Computed values

compound & symmetry & case & functional & magnetic moment per atom [μB/atom] \\
\hline
MoVSSe3 & P3m1 & (0001) biaxial strain, ε = -2% & r²SCAN+rVV10 & 0.15 \\